First-principles data

HSE06 gives Al on Zn's site next to interstitial H in ZnTe [F-43m] (in its lowest form at each charge) (remark: the pair may not be bound; it may have changed its form; not checked against measurements) a strain-induced change in formation energy of the defect in charge state +2 with the Fermi level at the valence band maximum, most favourable orientation, (001) biaxial strain of -2% of 246 meV.